Simulation summary

With transition-state theory on PBE0-D3(BJ), we obtain for the gas-phase reaction Te(SiMe3)2 + H2O → Te(SiMe3)(OH) + SiHMe3 (remark: not checked against measurements; the barrier from the reactants' complex may be much higher) a log10 of the rate per molecule in s⁻¹ under 100 Pa of the co-reactant (200 °C) of -29.6, a log10 of the rate per molecule in s⁻¹ under 100 Pa of the co-reactant (300 °C) of -23.9 and a log10 of the rate per molecule in s⁻¹ under 100 Pa of the co-reactant (400 °C) of -19.9.
Calculations on a single Ru adatom on the W(110) surface whose outermost layer is one-quarter Co with DFT (PBEsol) (remark: the added element's arrangement is assumed) yield a distance to the nearest W atom (at the easiest hop's saddle) of 2.29 Å, a height above the clean surface's outermost atom (at the easiest hop's saddle) of 1.84 Å, a Bader charge (at the easiest hop's saddle) of -0.47 e and a magnitude of its Hirshfeld spin moment (at the easiest hop's saddle) of 0.05 μB.
With ωB97M-V/SMD//B3LYP-D4, we obtain for the first transition state in the aqueous oxidation of the Ge-Ge bond of GeH(GeH3)(OH)-GeH3 (a cluster model of germanium) by H2O2 (3 further explicit waters, etchant at 1 mol/L, multistep oxidation; at this point: Ge-O forms and 2 H transfers) a Ge-Ge Wiberg bond order (bond to the leaving group) of 0.97, an intrinsic atomic orbital charge on the central Ge of 0.58 e, an intrinsic atomic orbital charge on the leaving Ge of 0.26 e and a Ge-O Wiberg bond order (forming bond) of 0.20.
With RPBE on rescaled rev-vdW-DF2 geometries, we obtain for one fluorine atom incorporated substitutionally on the titanium sublattice 1.0 Å beneath the C49-TiSi2(021) surface terminated by silicon (axes a < c < b, F relaxes off the site) (remark: the same calculation in rev-vdW-DF2 missed its lab check on pure metals; the real surface would probably be partly covered by its own adatoms; metastable, as the impurity lies over 1 eV lower away from the site) a substitution energy (F taken from gaseous HF minus ½ H2, Ti returned to solid Ti) of 2.96 eV and a segregation energy (from the like site 4.5 Å deep, negative if this site is favored) of -1.37 eV.